First-principles data

With TASK, we obtain for interstitial H near the interface of amorphous HfO2 on amorphous InGa3Zn2O8 (0.9 Å into the amorphous InGa3Zn2O8 from interface 2, bonded to 1 O at charge +1, bonded to 1 Hf + 2 Zn at charge -1) (remark: one site in one model; shallow levels aren't counted) an only stable charge state within the gap of amorphous InGa3Zn2O8 of 1 e.
Calculations on Ge substituting for Ga near the a-Al2O3/a-InGa3Zn2O8 interface (2.1 Å into the amorphous InGa3Zn2O8 from interface 1) with TASK (remark: one site in one model; shallow levels aren't counted) yield an only stable charge state within the gap of amorphous InGa3Zn2O8 of 1 e.